aqueous [Mn(C2H4NO2)2(H2O)2], octahedral, sextet, ligand bound by 2 amine N and 2 carboxyl O; ligand, in any protonation state: glycinate | B3LYP-D4/C-PCM with 12 explicit outer waters | mean Mn–O_carboxyl distance 2.204 Å | d_av(Mn–N_amine) 2.253 Å | mean bond length ⟨Mn–O_w⟩ 2.252 Å | number of H-bonds donated to outer-shell waters 7 | hydrogen-bond number N_HB (donor: outer waters, acceptor: solute) 7